Calculated properties

amorphous SiO2 with 4.1 OH/nm², reaction O-H* + Ru(chd)(CO)3 → O-Ru(CO)3(chd·H)* (Ru(chd)(CO)3 = tricarbonyl(1,3-cyclohexadiene)ruthenium) at a full inhibitor layer of acetic acid (bound by AcOH + OH* → C2H3O2* + H2O; 3.4 per nm²), less one molecule per cell,, surface cell area 1.45 nm² by r2SCAN+rVV10 (remark: an unconfirmed saddle; one patch of a glass that a learned potential made; the slab has a lower form) → Bader partial charge on the reacting O atom in the transition-state structure -1.54 e, Bader partial charge on the reacting H atom in the transition-state structure 0.10 e, Bader partial charge on the reacting Ru atom in the transition-state structure 1.00 e, Bader partial charge on the reacting C atom in the transition-state structure -0.03 e